First-principles data

Formula	Symmetry	Method	DOS(E_F) (with SOC) [per eV per atom]
Nb₃WSe₂S₆	Imm2	r2SCAN+rVV10	0.30